Computed values

r2SCAN+rVV10 predicts that a short-circuited ZrB2(0001)/AlN(0001)/ZrB2(0001) capacitor with a wurtzite film and B-terminated electrodes (8-cation-plane slab, ZrB2 in the AlB2 structure epitaxially strained to the slab, atomically abrupt contacts, no domain walls) (remark: not checked against measurements) has an out-of-plane polarization in the film's middle as a share of the bulk's of 102 %.
r2SCAN+rVV10 gives a shorted capacitor of polar (Pca21) Hf0.5Zr0.5O2 (111) between Ru(0001) electrodes (10 cation planes thick, ordered alloy, hcp Ru strained to fit the film, abrupt single-domain model, polarization counted from cubic fluorite) (remark: not checked against measurements) an out-of-plane polarization in the film's middle as a share of the bulk's of 105 %.
r2SCAN+rVV10 gives a short-circuited SrRuO3/PbTiO3/SrRuO3 (001) capacitor with a tetragonal P4mm film and RuO2-terminated electrodes (17 cation planes thick, ending in PbO, cubic perovskite SrRuO3 strained to fit the film, abrupt single-domain model, with Ba in place of all the outermost cations at its top interface, polarized away from the top interface) (remark: not checked against measurements; a band edge is near the Fermi level in r2SCAN+rVV10, so carriers may spill into the film) an out-of-plane polarization in the film's middle as a share of the bulk's of 65 %.